DFT results

## NaBiCu2O4 (P4/nmm)
r2SCAN results
volume: 13.8 Å³ per atom

## PbCu2Mn2Fe2S7 (C2)
r2SCAN results
largest atomic moment: 4.03 μB
magnetisation: 0.00 T
lead of parallel spins over the best other order: -288 meV per magnetic atom

## tetragonal YOCl (P4/nmm)
r2SCAN results
density: 4.59 g/cm³
energy above competing phases: 19 meV/atom
cohesive energy: 6.16 eV/atom

## SiH4 (C2/c)
r2SCAN+D3 results
magnetic moment: 0.00 μB per atom

## NaMgMoF6 (P42nm)
r2SCAN+U results
theoretical band gap: 4.91 eV

## Gd2Be2O5 (C2/c)
PBE results
density: 7.08 g/cm³
energy above competing phases: 78 meV/atom
cohesive energy: 6.44 eV/atom

## 3R-AgCoO2
PBE results
formation energy: -0.77 eV per atom

## SrCdO2 (R-3m)
r2SCAN results
volume: 14.8 Å³ per atom

## FeNi4Al3 (Im-3m)
r2SCAN results
theoretical band gap: 0.00 eV

## Mn3Co3As2S (P-62m)
PBE results
largest atomic moment: 2.78 μB
magnetisation: 0.90 T
size of the spin polarisation at Fermi level: 54 %
lead of parallel spins over the best other order: 61 meV per magnetic atom

## V2WO8 (Cm)
r2SCAN results
density: 4.82 g/cm³
energy above competing phases: 62 meV/atom
cohesive energy: 5.99 eV/atom

## RbOH·3H2O (P1)
PBE0 results
band gap by PBE0: 7.38 eV

## UO2Cl (P21/m)
r2SCAN+rVV10 results
theoretical least direct gap: 0.91 eV

## PbGd2Te4 (P2/m)
r2SCAN+rVV10 results
formation energy: -1.28 eV per atom

## Li2RhSb (F-43m)
r2SCAN results
formation energy: -0.60 eV per atom

## KBePO4 (Pna21)
r2SCAN0 results
theoretical band gap: 8.35 eV